Simulation summary

Q: What does PBEsol give for a rhenium-for-zirconium substitution in reidite (ZrSiO$_{4}$) (1 in 8)?
A: The substitution energy is 9.5 eV.